DFT results

Within HSE06-D3(BJ)//r2SCAN+rVV10, the reaction O-H* + AlH3(NEtMe2) → O-AlH2(NEtMe2)* + H2 (first ligand exchange) on OH-terminated α-cristobalite SiO$_{2}$(101) with 4.9 OH nm⁻² as single silanols (calculated in a cell of 1.63 square nanometers) is found to have a lowest unoccupied level of the slab (after the step, with any gaseous product gone, relative to vacuum) of -0.68 eV.

Within r2SCAN+rVV10, the etch step (*Ge)2(*GeH)Ge(OH) + HF(g) + H2O(g) → (*Ge)2GeF(OH) + *GeH2 + H2O(g) (HF breaking the Ge-Ge dimer bond, with H2O as the proton's relay) on Ge(100)-2×1 with each dimer capped by one OH and one H and all OH aligned along one side of the row (reacting Ge with initial Ge–O 1.80 Å and Ge–Ge 2.44, 2.45, 2.51 Å, 2.51 Å bond cleaved, 1.28 nm² supercell) (remark: its k-points omit Γ, so the gap may be too wide) is found to have a lowest unoccupied level of the slab (after the step, with any gaseous product gone, relative to vacuum) of -3.64 eV.

The etch step (*Si)3Si• + C2F6(g) → (*Si)3SiF + CF3(CF2)(g) (the dangling bond taking F from C2F6) on Si(111), with one H on each top Si atom (1.15 nm² cell) was studied in HSE06-D3(BJ)//r2SCAN+rVV10 (remark: its k-points omit Γ, so the gap may be too wide), where its lowest unoccupied level of the slab (after the step, with any gaseous product gone, relative to vacuum) equals -3.66 eV.

The reaction N-SiH2(NHtBu)* + N → N-SiH(NHtBu)* + NH (hydrogen abstraction by a radical; following N-H* + SiH2(NHtBu)2 → N-SiH2(NHtBu)* + tBuNH2; the grafted Si is bonded to one NH of the surface) on β-Si3N4(0001) with 6.0 NH2 and 6.0 NH per nm² (1.50 nm² cell) was studied in HSE06-D3(BJ)//r2SCAN+rVV10, where its lowest unoccupied level of the slab (after the step, with any gaseous product gone, relative to vacuum) equals -1.65 eV.

Within HSE06-D3(BJ)//r2SCAN+rVV10, the reaction Ga(CH3)2* + H* → GaCH3* + CH4(g) (elimination from an adsorbed fragment; the group's CH3 leaves with the other site's H) at the two atoms of one dimer (Ge-Ga(CH3)2 and Ge-H) on otherwise H-passivated Si(001)-(2 × 1) surface (calculated in a cell of 2.36 square nanometers) (remark: its k-points omit Γ, so the gap may be too wide) is found to have a lowest unoccupied level of the slab (after the step, with any gaseous product gone, relative to vacuum) of -2.99 eV.